Calculated properties

formula & space group & method & shear modulus [GPa] & Young's modulus [GPa] \\
\hline
SrPbTi$_{2}$O$_{6}$ & Amm2 & r2SCAN & 65 & 163 \\